| Formula | Symmetry | Functional | Bulk modulus [GPa] |
|---|---|---|---|
| Sc3SiS2 | Immm | r²SCAN | 94 |
| β-VO(SO4) | - | r2SCAN+U | 63 |
| tetragonal YBi2O4Te | P4/mmm | r²SCAN | 67 |
| cubic Ca3YAs3 | P2_13 | r²SCAN | 55 |
| triclinic C4H10O | P1 | r2SCAN+rVV10 | 12 |
| cubic MgSc2O4 | Fd-3m | r²SCAN | 156 |
| Pt2ZrAl | P63/mmc | r²SCAN | 192 |
| orthorhombic Mn2B3 | Cmcm | r²SCAN | 171 |
| tetragonal Fe2Pt3Ag | P4/mmm | r²SCAN | 191 |
| rhombohedral TiVO3 | R-3 | r2SCAN+U | 190 |
| Cu2MnGaSe4 | I-4 | r²SCAN | 65 |
| monoclinic Ca2MgPt2Sn3 | Cm | r²SCAN | 74 |